DFT results

According to r2SCAN+rVV10, monoclinic CdP4 in #14 has a formation energy of -0.14 eV/atom. According to r2SCAN, rhombohedral AgAlGeO4 in #161 has a bulk modulus of 53 GPa. At the r2SCAN level, tetragonal BaAg2Au4 in #139 shows a shear modulus of 19 GPa and a Young's modulus of 54 GPa. At the Boltzmann equation in r2SCAN+rVV10 level, tetragonal ReAlGe in #107 shows a share of the lattice thermal conductivity that is tunnelling between modes at 300 K by the Boltzmann equation in r2SCAN of 0.22 %, a ratio of the best direction's lattice thermal conductivity to the worst's at 300 K by the Boltzmann equation in r2SCAN of 1.18, a lattice thermal conductivity in its worst direction at 300 K by the Boltzmann equation in r2SCAN of 19.57 W/(m K), a mean width of the phonons, as a share of their frequency, at 300 K by the Boltzmann equation in r2SCAN of 0.56 %, a mean lattice thermal conductivity at 300 K by the Boltzmann equation in r2SCAN of 21.88 W/(m K) and a mean lattice thermal conductivity in r2SCAN with dispersion forces at 300 K in grains of 20 nm of 6.466 W/(m K). At the r2SCAN level, delafossite YCuO2 in #166 shows a formation energy of -2.59 eV/atom. At the r2SCAN level, cubic RuSe2 shows a lattice thermal conductivity in its best direction at 300 K by the Boltzmann equation in r2SCAN of 22.23 W/(m K). At the r2SCAN level, orthorhombic IrCuAl2 in #67 shows a bulk modulus of 192 GPa. According to r2SCAN, tetragonal YNiSi in #129 has a volume of 17.7 Å³/atom. According to r2SCAN0, rutile ZnF2 has an electronic permittivity of 2.24, a lowest optical vibration at Γ of 66 cm⁻¹ and a highest vibration at Γ, with the longitudinal shift of 538 cm⁻¹. At the r2SCAN level, Heusler Pd2MnGe in Fm-3m shows a width of the hyperbolic range of photon energy of 0.00 eV, a chroma C* of 12.5, a lightness L* of 70, a redness a* of 10, a yellowness b* of 7 and a least plasma energy over polarisations of 6.42 eV. At the r2SCAN+U level, monoclinic Na3Cu2FeO6 in #12 shows a net magnetic moment of 0.00 μB/atom. According to r2SCAN, rhombohedral CsMnH3 in #166 has a density of 4.04 g/cm³, an energy above competing phases of 27 meV/atom and a cohesive energy of 2.36 eV/atom. At the r2SCAN+rVV10 level, hexagonal MnFeAl in #194 shows a ratio of the second-greatest to the greatest of the three principal plasma energies of 1, a share of sunlight that a flat surface absorbs of 43 %, a transmittance of daylight through a film 10 nm thick of 26 %, a plasmonic quality −ε1/ε2 at 633 nm of 0.00, a reflectance at 633 nm of 52 % and a contrast of the reflectance between polarisations at 633 nm of 1 points. At the phonons at Γ and the response to a field (r2SCAN+rVV10) level, MgTeO4 in P2/c shows a static permittivity, as AMSET was given it of 9.6 and a polar phonon's effective energy of 73 meV. According to r2SCAN, monoclinic AgTa2Te4 in #6 has a volume of 26.3 Å³/atom. According to r2SCANh, orthorhombic Sr2Nb2O7 in #36 has an electronic permittivity of 4.15, a lowest optical vibration at Γ of 50 cm⁻¹ and a highest vibration at Γ, with the longitudinal shift of 885 cm⁻¹. At the r2SCAN level, orthorhombic Sr3In3Ga2 in #63 shows a formation energy of -0.57 eV/atom. According to r2SCAN, 10H-ZnS has a density of 4.13 g/cm³, an energy above competing phases of -599 meV/atom and a cohesive energy of 3.19 eV/atom. Measurements on ZnS (phase not stated) find a density of 4.09 g/cm³ (Irtran 2) and a cohesive energy of 147 kcal/mol. According to r2SCAN, a (21-30)-oriented surface of hexagonal Zr5In3C in #193 has a work function of 4.49 eV. According to r2SCAN, rhombohedral PbGeO3 in #148 has a net magnetic moment of 0.00 μB/atom. At the r2SCAN level, orthorhombic TmFe5B2 in #71 (remark: 4f moments left out) shows a largest atomic moment of 2.33 μB, a magnetisation of 1.34 T, a size of the spin polarisation at Fermi level of 3 % and a lead of parallel spins over the best other order of 130 meV per magnetic atom. According to r2SCAN+rVV10, tetragonal BeCdGe2As4 in #82 has a net magnetic moment of 0.00 μB/atom. According to r2SCAN, Ba5InI4 in I4/m has a volume of 45.2 Å³/atom. According to r2SCAN, the (041) surface of La2SbS5 in Pbam has a surface energy of 0.53 J/m2. According to Boltzmann equation in r2SCAN+U, monoclinic GaCrO3 in #15 has a share of the lattice thermal conductivity that is tunnelling between modes at 300 K by the Boltzmann equation in r2SCAN+U of 2.45 % and a mean width of the phonons, as a share of their frequency, in r2SCAN+U at 300 K of 0.9 %. At the r2SCAN level, the (11-2) surface of NdGaC in C2/m shows a work function of 3.39 eV. At the AMSET without the carriers' screening of phonons (r2SCAN's bands fitted to HSE06's, with spin-orbit coupling) level, Sc3GaO6 in R-3 shows a share of polar phonons in the pure crystal's scattering of electrons at 900 K of 96 %, a ratio of the best axis's peak power factor with electrons at 900 K by AMSET to the worst axis's at that doping of 1.2, a peak power factor with electrons at 900 K by AMSET along the best axis of 3.1 μW/(cm K²), a conductivity with 10¹⁹ electrons per cm³ at 900 K by AMSET of 1 S/cm and a mobility with 10¹⁹ electrons per cm³ at 900 K by AMSET of 1 cm²/(V s). According to r2SCAN+rVV10, Rb3TeSe2 in P-62m has an electron mass in the lightest direction of 0.08 mₑ, an electrons' distance to the next band at their edge of 0.16 eV, an electrons' least distance to the next band, among the states near their edge of 0.10 eV, a distance from the electrons' edge to the other spin's of 0.00 eV, a hole mass in the lightest direction of 0.63 mₑ and a hole mass in the heaviest direction of 16.15 mₑ. According to HSE06, TaBO4 in I41/amd has a calculated band gap of 5.26 eV. At the r2SCAN level, tetragonal zircon BiVO4 in I41/amd shows a net magnetic moment of 0.00 μB/atom. According to r2SCAN, tetragonal Mg2SnGeAs4 in #82 has a net magnetic moment of 0.00 μB/atom. According to HSE06, Sn2Te5 in C2/m has a calculated band gap of 0.00 eV.